Computed values

Q: What does LDA give for RbZnSb (P-6m2)?
A: The volume is 31.0 Å³/atom.

Q: What does PBEsol give for CrV$_4$ (I4/m)?
A: The density of states within about 0.2 eV of the Fermi level is 1.401 states/eV per atom.

Task: estimate the PBEsol result for Zn$_2$AuTi (Fm$\bar{3}$m).
Answer: volume 14.8 Å³/atom

Task: estimate the PET-MAD-S 1.6+D3(BJ) (machine-learned potential) result for Zn$_2$F$_3$I (Cm).
Answer: formation energy -1.96 eV/atom

Q: What does HISS+SOC give for Au$_3$Pt (C2/m) (-2.4% biaxial strain in the (001) plane)?
A: The calculated band gap is 0.00 eV.

Q: What does PBEsol give for ordered Mg$_{0.8}$Cd$_{0.2}$O (I4/m)?
A: The static dielectric constant is 14.7.

Task: estimate the PBEsol result for MgZr6Al (P4/mmm).
Answer: formation energy -0.16 eV/atom

Task: estimate the PET-OMat-S (machine-learned potential) result for GaO (gallium monoxide) (Immm) (+4.5% biaxial strain in the (001) plane, other dimensions held).
Answer: energy relative to the unstrained cell 40.51 meV/atom and mean in-plane stress, positive in tension 9.351 GPa

Task: estimate the HSE03 result for CaCuPN (P4/nmm).
Answer: volume 14.4 Å³/atom

Task: estimate the MACE-MPA-0 (machine-learned potential) result for RuMnAs$_4$ (P2/m).
Answer: shear modulus (Hill average) 76.09 GPa, Young's modulus (Hill average) 177.9 GPa, Poisson's ratio (Hill average) 0.169, longitudinal speed of sound in a polycrystal 5.062 km/s, transverse speed of sound in a polycrystal 3.194 km/s and elastic Debye temperature 407.7 K

Task: estimate the HSE03 result for MoSrF$_6$ (C2/m) (+0.75% biaxial strain in the (100) plane).
Answer: largest spin moment on one atom 1.255 μB

Q: What does r²SCAN give for Lu3GaC (Pm-3m) (remark: without LO-TO splitting)?
A: The highest zone-center phonon frequency is 419 cm-1.